Task: estimate the LDA (CP2K, on a learned potential's structure) result for the Cu Σ13(510) GB + C_i (site 2).
Answer: grain boundary specific resistivity 0.4 fΩ m²

Task: estimate the HSE06 (CP2K, on a learned potential's structure) result for Si diffusion at the SiO2/Si(001) interface via the O–Si⁴⁺–O path (model A, hop around site 1, ∠Si–O–Si = 118° and 132°).
Answer: site energy difference (final site minus initial site) -0.836 eV and activation barrier Ea for the diffusion jump 0.344 eV

Q: What does r2SCAN (VASP, unrelaxed) give for the S dopant occupying Si site 2 in the amorphous Ti0.50Si0.50 contact film on Si (wide sample 3, neighboring atoms: 4 Ti and 2 Si)?
A: The E_seg relative to the bulk is -2.18 eV and the electron SBH shift is -0.025 eV.

Task: estimate the PET-MAD (a learned potential) result for As migration along the O-Si⁴⁺-O path at the Si(111)/SiO2 interface (model D, around site 24, Si-O-Si angles 145° and 134°).
Answer: formation energy with respect to the atom in crystalline silicon 4.08 eV and site energy difference (final site minus initial site) 1.05 eV

Q: What does PET-MAD (a learned potential, unrelaxed) give for In for Si in plane 2 (site 4, with 4 Si as neighbours) at a contact of amorphous Ti0.50Si0.50 on Si, sample 21?
A: The E_seg relative to the bulk is -0.433 eV.

Task: estimate the r2SCAN (our DFT code, on a learned potential's structure, coarse mesh) result for a (20-23) grain boundary in Ru with C in hole 1 and S for its roomy atom and its tight atom taken out.
Answer: segregation energy per defect -1.82 eV and grain boundary energy 0.517 J/m2

Task: estimate the CCSD(T) at the basis limit result for the reaction in which H2(H3SiO)Si–OCF3 eliminates COF2.
Answer: ΔE‡ 1.481 eV and reaction energy ΔE -0.097 eV

Q: What does PET-MAD (a learned potential) give for the O–Si(IV)–O hop of antimony around site 60 (∠Si–O–Si = 131° and 129°) in model C of amorphous SiO2?
A: The site energy difference (final site minus initial site) is 0.0342 eV and the activation barrier Ea for the diffusion jump is 1.54 eV.

Q: What does r2SCAN give for the Sn impurity occupying Si site 2 in the amorphous Ti0.50Si0.50 contact film on Si (sample 4, neighbouring atoms: 5 Ti and 2 Si)?
A: The excess volume introduced by the dopant is 9.17 Å^3, the residual energy E_res after removing the dopant is 7e-05 eV and the absolute residual volume change after dopant removal is 0.18 Å^3.

Q: What does BEEF-vdW (Quantum ESPRESSO) give for oxygen on a monolayer of Pt on Ag on Pd(111)?
A: The adsorption energy of atomic oxygen at 1/4 monolayer coverage is -0.906 eV, the differential Ead of O (θ from 1/4 to 1/2 ML) is -0.119 eV, the E_ads(O) from 1/2 to 1 ML is 1.04 eV and the work function shift at 1/4 ML coverage is -0.07 eV.

Q: What does HSE06 (our DFT code, unrelaxed) give for substitutional Se on Si site 3 (6 Ti and 2 Si neighbors) in layer 1 of the a-Ti0.50Si0.50/Si interface (sample 11)?
A: The E_seg relative to the bulk is -1.95 eV and the electron SBH shift is -0.0877 eV.

Q: What does PET-MAD (a learned potential) give for a Σ3(112) grain boundary in Mo with O in hole 1 and S in hole 2 and C in hole 3, in a 3-fold cell?
A: The segregation energy per defect is -0.804 eV, the grain boundary energy is -0.471 J/m2 and the grain-boundary free volume is 0.722 Å.